Computed values

transition state for the oxidative addition reaction Mo(CH₂CHCHCH₂)₂ + Si₂H₆ → Mo(CH₂CHCHCH₂)₂(SiH₃)₂ in the gas phase, triplet path; ωB97X-D3(BJ); imaginary frequency magnitude: 740 cm⁻¹; Mo–H bond length (additional bond between the reactants): 2.35 Å; bond order (Mayer) of the additional Mo···H bonding interaction between the reactants: 0.14; Σq_Hirshfeld (atoms of reactant 1): 0.15 e; total spin population on the atoms of the first reactant: 1.51
gas-phase protonolysis TS for NbI₅ + HN(CH₃)₂ → Nb(N(CH₃)₂)I4 + HI, singlet path, step 2 of 2; ωB97X-D3(BJ); imaginary frequency magnitude: 825 cm⁻¹; Σq_Hirshfeld (atoms of reactant 1): -0.06 e